- hydroxylated α-Al2O3(0001), with 15.3 bridging OH per nm², adsorbed product of the step O-H* + O-Si(OEt)3* → (O)2Si(OEt)2* + EtOH (earlier: Si(OEt)4 binds at O-H and loses OEt as EtOH), coverage 0.73 per nm²: r2SCAN on r2SCAN+rVV10 geometries (remark: the product may have lower forms) vacuum-level shift upon adsorption (vs. the adsorbate-free surface) 0.07 eV
- bare GaN(10-10), intact adsorbed TaCl5, coverage 1.01 per nm²: r2SCAN on r2SCAN+rVV10 geometries (remark: partly dissociated, with a bond stretched by over 18%) vacuum-level shift upon adsorption (vs. the adsorbate-free surface) 0.83 eV